With r2SCAN+D3(BJ), we obtain for SiO₂ (silicon dioxide) (space group P6₂22) (under an applied pressure of 6 GPa) (remark: doubtful: it includes the strain energy of another functional's geometry) an enthalpy relative to the I4/mmm structure of -163.3 meV/atom.